| formula | space group | case | method | remark | result |
|---|---|---|---|---|---|
| scheelite hafnium germanate | - | Sc_Hf, site fraction 1/4 | PBE | doubtful | net spin magnetisation per cell 1 μ_B |
| InGaAl2N4 | P-42m | Si_N, site fraction 1/16 | PBE | - | net spin magnetisation per cell 0.998 μ_B; largest on-site spin moment 0.166 μ_B |
| GaNO4 | I-4 | Cd_Ga, site fraction 1/4 | PBEsol | - | net spin magnetisation per cell 1 μ_B; largest on-site spin moment 0.111 μ_B |
| Li2TaNbO6 | R3 | neutral Li_Nb, cell size N_atoms = 40 | LDA | - | net spin magnetisation per cell 4 μ_B; largest on-site spin moment 0.868 μ_B |
| beta-Mn2V2O7 | C2/m | neutral O vacancy (4-fold site), 33-atom cell | SCAN | - | net spin magnetisation per cell 32 μ_B; largest on-site spin moment 4.415 μ_B |
| CdPtF6 | R-3 | In substituting for Cd, 1 in 4 | WC | doubtful | net spin magnetisation per cell 0.413 μ_B; largest on-site spin moment 0.080 μ_B |
| LaYP2O8 | I-4m2 | Ge_P (site 1 of 2), doped with 25% germanium | mBJ | - | net spin magnetisation per cell 1 μ_B; largest on-site spin moment 0.167 μ_B |
| monoclinic sodium hydroxide | P2_1/m | F_O, site fraction 1/8 | PBE | doubtful | net spin magnetisation per cell 0.126 μ_B; largest on-site spin moment 0.040 μ_B |
| MoSSe | Cm | Bi_Mo (next to 2 S and 4 Se), site fraction 1/8 | LDA | doubtful | net spin magnetisation per cell 0.010 μ_B; largest on-site spin moment 0.003 μ_B |
| Ag2InGaTe4 | I-4 | Sn substituting for Ga, 1 in 4 | LDA | doubtful | net spin magnetisation per cell 0.461 μ_B; largest on-site spin moment 0.068 μ_B |
| SrH2 | Fm-3m | neutral H vacancy, 24-atom cell | HSE06 | doubtful | net spin magnetisation per cell 0.250 μ_B; largest on-site spin moment 0.003 μ_B |
| GeSiN2O | Cm | Sb substituting for Si, 1 in 6 | PBE | - | net spin magnetisation per cell 1 μ_B; largest on-site spin moment 0.192 μ_B |
| HfSSe | - | neutral Vac_S in a sheet, 36-atom simulation cell, biaxially strained in-plane by +2.4% | PBEsol | doubtful: the moment doesn't fit the electron count, so bands are partly filled on this k-mesh | net spin magnetisation per cell 0.923 μ_B; largest on-site spin moment 0.058 μ_B |
| Mo2S3Te | P3m1 | Sb_Te, site fraction 1/4 | PBE0 | doubtful | net spin magnetisation per cell 0.499 μ_B; largest on-site spin moment 0.060 μ_B |
| Mg2Hg2ZnTe5 | Cm | neutral Vac_Hg (site 1 of 2), cell size N_atoms = 30 | PBEsol | doubtful: the moment doesn't fit the electron count, so bands are partly filled on this k-mesh | net spin magnetisation per cell 0.532 μ_B; largest on-site spin moment 0.069 μ_B |
| R-phase bismuth ferrite | - | P_O, site fraction 1/18 | r2SCAN | - | net spin magnetisation per cell 1 μ_B; largest on-site spin moment 3.748 μ_B |
| GaN (gallium nitride) | Cmc2_1 | Mg_Ga, -1.2% biaxial strain in the (11-20) plane, 1/16 doping | r2SCAN | doubtful | net spin magnetisation per cell 0.306 μ_B; largest on-site spin moment 0.016 μ_B |
| Na2HCl | R-3m | Te_Cl, -0.8% equibiaxial strain in (0001) ∥ cubic {111}, replacing 1 in every 7 | PW91 | - | net spin magnetisation per cell 1 μ_B; largest on-site spin moment 0.332 μ_B |
| wurtzite aluminum arsenide | P6_3mc | neutral Vac_Al, cell size N_atoms = 72 | PBEsol | doubtful | net spin magnetisation per cell 0.250 μ_B; largest on-site spin moment 0.042 μ_B |
| Ba2LaSbO6 | R-3 | P substituting for O, 1 in 24 | r²SCAN+D3(BJ)-ATM | - | net spin magnetisation per cell 1 μ_B; largest on-site spin moment 0.355 μ_B |
| KLiTe | P4/nmm | As_Te, -1% biaxial strain in the (001) plane, 1/8 doping | PBEsol | - | net spin magnetisation per cell 1 μ_B; largest on-site spin moment 0.536 μ_B |
| LuYAl2O6 | Imm2 | neutral Vac_Al, cell size N_atoms = 40 | PBE | - | net spin magnetisation per cell 3 μ_B; largest on-site spin moment 0.392 μ_B |
| LiVO3 (lithium metavanadate) | R-3 | Pb_Li, doped with 25% lead | PBEsol | - | net spin magnetisation per cell 1 μ_B; largest on-site spin moment 0.367 μ_B |
| YSc4N5 | R-3m | C_N (site 1 of 3), site fraction 1/15 | RPBE | doubtful: the moment doesn't fit the electron count, so bands are partly filled on this k-mesh | net spin magnetisation per cell 0.682 μ_B; largest on-site spin moment 0.338 μ_B |
| SnSiC2 | P3m1 | neutral Vac_Si (site 1 of 3), cell size N_atoms = 36 | PBE | doubtful: the moment doesn't fit the electron count, so bands are partly filled on this k-mesh | net spin magnetisation per cell 1.784 μ_B; largest on-site spin moment 0.359 μ_B |
| GaAl2N3 | P-3m1 | neutral N_i, cell size N_atoms = 24 | MS2 | - | net spin magnetisation per cell 1 μ_B; largest on-site spin moment 0.118 μ_B |
| Y2Se3 | - | neutral Y vacancy in a sheet, 35-atom cell | PBE | - | net spin magnetisation per cell 3 μ_B; largest on-site spin moment 0.397 μ_B |
| Hf2TiS3Se3 | P3m1 | As_Se (site 1 of 3), site fraction 1/12 | PBE+D3(BJ) | doubtful | net spin magnetisation per cell 0.333 μ_B; largest on-site spin moment 0.048 μ_B |
| γ-Ba4Ta2O9 | P6_3/m | neutral Vac_Ba (site 2 of 3), cell size N_atoms = 30 | PBEsol | - | net spin magnetisation per cell 1.998 μ_B; largest on-site spin moment 0.269 μ_B |
| MgZn4O5 | Imm2 | Fe_Zn (site 1 of 2), doped with 12.5% iron | PBEsol | doubtful: the moment doesn't fit the electron count, so bands are partly filled on this k-mesh | net spin magnetisation per cell 4.282 μ_B; largest on-site spin moment 3.288 μ_B |
| gamma-HMnO2 | P2_1/c | Zn_Mn, doped with 25% zinc | PBE | not the ground state; doubtful: the moment doesn't fit the electron count, so bands are partly filled on this k-mesh | net spin magnetisation per cell 9.913 μ_B; largest on-site spin moment 3.739 μ_B |
| Na6Sn2S7 | C2/c | In_Sn, site fraction 1/4 | WC | - | net spin magnetisation per cell 0.985 μ_B; largest on-site spin moment 0.140 μ_B |